First-principles data

GaMo3O6 (space group R-3) was studied in r2SCAN, where its volume per atom equals 12 Å3/atom.

Cu5Te2F (space group P-1) was studied in r²SCAN+rVV10, where its volume per atom equals 17 Å3/atom.

Within HSE06, LaO2 (space group Cmcm) is found to have a theoretical Eg of 0.5 eV.

CuIn2GeO6 (space group Pnma) was studied in r2SCAN, where its D_calc equals 6.68 g/cm³, its energy relative to competing phases equals 22 meV/atom and its cohesive energy per atom equals 4.57 eV atom⁻¹.

monoclinic YNbO4 (gap: HSE06, wavelength: 589, thickness: 500) was studied in an independent-particle absorption spectrum (r²SCAN, shifted to HSE06's gap), where its theoretical absorption onset relative to the band gap equals 0.15 eV, its index of refraction n for 589 nm light equals 2.14 and its birefringence (λ = 589 nm) equals 0.118.

Within r2SCAN, Au2RuO5 (space group Pmma) is found to have a D_calc of 8.20 g/cm³, an energy relative to competing phases of 40 meV/atom, a cohesive energy per atom of 3.92 eV atom⁻¹ and a N(EF) of 0.27 per eV per atom.

C15 HfFe2 (space group Fd-3m) was studied in r2SCAN, where its D_calc equals 11.09 g/cm³, its energy relative to competing phases equals -111 meV/atom, its cohesive energy per atom equals 5.49 eV atom⁻¹ and its N(EF) equals 0.47 per eV per atom.

ScI3 (space group P21/c) was studied in r²SCAN+rVV10, where its volume per atom equals 45 Å3/atom.

Within r2SCAN, Hf2Co3IrIn2 (space group Pn-3m) is found to have a D_calc of 12.49 g/cm³, an energy relative to competing phases of 7 meV/atom, a cohesive energy per atom of 5.27 eV atom⁻¹ and a N(EF) of 0.29 per eV per atom.

Within r2SCAN, BaSrCrRuO6 (space group P3m1) is found to have a formation enthalpy of -2.4 eV atom⁻¹.

Within r²SCAN, from the Fermi surface, K5BaNb6O18 (space group P-3m1) is found to have an average plasma frequency of 2.19 eV.

Na4WSe4S (space group P212121) was studied in r2SCAN, where its net spin moment equals 0.0 μ_B/atom.